Simulation summary

## hydroxylated α-cristobalite SiO$_2$(101) with 4.9 single silanols per nm², reaction O-Hf(NEtMe)3* + Me2NNH2 → O-Hf(NEtMe)2(NHNMe2)* + HNEtMe (co-reactant's ligand exchange; following O-H* + Hf(NEtMe)4 → O-Hf(NEtMe)3* + HNEtMe; the grafted Hf is bonded to one O and one OH of the surface), 1.63 nm² supercell
r²SCAN+rVV10 results
remark: this method missed its lab check on barriers; a higher saddle may lie on the way; a lower path may exist
activation barrier relative to the adsorbed state: 1.30 eV
E$_{TS}$ relative to separated reactants: 0.21 eV
reverse activation barrier measured from the adsorbed final state: 0.58 eV

## Mo(C$_6$H$_6$)$_2$-treated amorphous Al$_2$O$_3$ (7.2 OH/nm², Mo(C$_6$H$_6$) adsorbed, C$_6$H$_6$ released), reaction Mo(C6H6)* + H2 → MoH(C6H6·H)*, surface cell area 1.11 nm²
HSE06-D3(BJ)//r²SCAN+rVV10 results
remark: not checked against measurements; a lower path may exist; one patch of a glass that a learned potential made; the precursor's own reaction is doubtful; the slab has a lower form
activation energy from the adsorbed state: 1.09 eV
E$_{TS}$ relative to the separated reactants: 0.70 eV

## Cu2O(100) with 5.6 bridging OH per nm² (a model of copper's native oxide), reaction H2 → H* + H*, 1.43 nm² cell
rev-vdW-DF2//r²SCAN+rVV10 results
remark: r2SCAN+rVV10 missed its lab check on barriers; a higher saddle may lie on the way; a lower path may exist
activation energy from the adsorbed state: 1.40 eV
E$_{TS}$ relative to the separated reactants: 1.33 eV

## (2×1) Si(100) with one fluorine atom chemisorbed on each atom of the surface dimers, etch step (*Ge)(*Si)(*SiF)SiF + HF(g) → (*Ge)(*SiF)SiF2 + *SiH (HF breaking the Si-Si back bond; Ge in place of one of the site's Si neighbours), cell area 1.18 nm²
rev-vdW-DF2//r²SCAN+rVV10 results
remark: r2SCAN+rVV10 missed its lab check on barriers
activation barrier relative to the adsorbed reactants: 1.48 eV
TS energy relative to isolated reactants: 1.12 eV
ΔE‡_rev: 1.83 eV

## clean Ge(001)-2×1, reaction SiH2Cl2(g) → SiHCl2* + H* (dissociative adsorption; SiHCl2 goes to the Sn atom and H to the Ge atom) at neighbouring atoms of two dimers in one row (bare Ge and bare Sn), 2.56 nm² cell
HSE06-D3(BJ)//r²SCAN+rVV10 results
remark: r2SCAN+rVV10 missed its lab check on barriers
activation barrier relative to the adsorbed state: 0.68 eV
E$_{TS}$ relative to separated reactants: 0.12 eV
backward reaction barrier: 1.25 eV
E$_a$,overall (largest energy increase from any state to a later one): 0.68 eV

## Re(0001) with 1.0×10¹⁴ O/cm² on its terrace, etch step *ReO + *O → ReO2(g) (the Re is an adatom, and takes O from the terrace), 1.05 nm² supercell
RPBE//r²SCAN+rVV10 results
remark: not checked against measurements
kinetic barrier: 0.67 eV
reverse reaction barrier with the products still adsorbed: 0.25 eV

## clean InN(10$\bar{1}$0) surface, reaction Mg (adatom) + In (top layer) → Mg (top layer) + In (adatom) (an adatom's exchange into the top layer), 1.61 nm² supercell
r²SCAN+rVV10 results
remark: not checked against measurements
ΔE‡: 0.82 eV
reverse barrier from an intermediate: 1.65 eV

## pristine TiN(100), reaction Ru(dmbd)(CO)3 → Ru(dmbd)(CO)2* + CO* (Ru(dmbd)(CO)3 = tricarbonyl(2,3-dimethylbutadiene)ruthenium) at a full inhibitor layer of butylphosphonic acid (bound by BuPO3H2 → PC4H10O3* + ½ H2; 5.6 per nm²), less one molecule per cell,, surface cell area 1.78 nm²
rev-vdW-DF2//r²SCAN+rVV10 results
remark: not checked against measurements; from a constrained structure, not a true saddle; its electronic state is in doubt
activation energy from the adsorbed state: 4.89 eV

## pristine Ru(0001), reaction Mo(cht)(CO)3 → Mo(cht)(CO)2* + CO* (Mo(cht)(CO)3 = tricarbonyl(cycloheptatriene)molybdenum), surface cell area 1.01 nm²
optB88-vdW//r²SCAN+rVV10 results
remark: r2SCAN+rVV10 missed its lab check on barriers; a higher saddle may lie on the way; a lower path may exist; the adsorbed molecule has a nearly broken bond
activation energy from the adsorbed state: 0.60 eV

## pristine W(110), reaction Hf(NMe2)4 → C8H23HfN4* + H* (by C-H scission; Hf(NMe2)4 = tetrakis(dimethylamido)hafnium) at a full inhibitor layer of aniline (bound by aniline → C6H6N* + ½ H2; 2.0 per nm²), surface cell area 1.48 nm²
r²SCAN+rVV10 results
remark: not checked against measurements; its electronic state is in doubt
activation energy from the adsorbed state: 0.54 eV

## amorphous InGaZnO4 with 6.9 OH per nm², reaction O-H* + InCl3 → O-InCl2* + HCl (first ligand exchange), 1.16 nm² cell
rev-vdW-DF2//r²SCAN+rVV10 results
remark: r2SCAN+rVV10 missed its lab check on barriers; a lower path may exist; one patch of a glass that a learned potential made
energy barrier relative to the adsorbed reactants: 1.17 eV
TS energy relative to isolated reactants: -0.73 eV
E(TS) − E(adsorbed products): 0.06 eV
overall energy barrier including desorption (largest rise from any state to a subsequent one): 1.43 eV

## bare Si(001)-2×1 surface with one C atom occupying the closest equivalent top-layer position that has no bond to the site, reaction SiH3CH3(g) → SiH2CH3* + H* (dissociative adsorption) at the two atoms of one dimer (bare Si and bare Si), 2.36 nm² supercell
RPBE//r²SCAN+rVV10 results
remark: r2SCAN+rVV10 missed its lab check on barriers
activation barrier relative to the adsorbed state: 0.27 eV
E$_{TS}$ relative to separated reactants: 0.22 eV
backward reaction barrier: 1.93 eV